{"compound": "an O vacancy near the interface of amorphous HfO2 on amorphous In3GaZn2O8", "system": "2.9 Å into the amorphous In3GaZn2O8 from interface 1", "method": "TASK", "remark": "one site in one model; one charge is only metastable; the glass itself may hold the carrier; includes a wider rearrangement of the stack; a lower structure may be missing; the same calculation in HSE06 missed its lab check", "(+2/+1) charge transition level above the VBM of amorphous In3GaZn2O8 [eV]": 2.46}